Computed values

At the MS2 level, ZrSi2-type hafnium digermanide shows a DOS within ~0.4 eV of E_F of 0.300 states/eV per atom.
At the DFT-LDA level, the Ti-Zn-Rh compound Ti4ZnRh (space group P4/nmm) (periodic 2/2 multilayer) shows a DOS within ~0.4 eV of E_F of 0.779 states/eV per atom.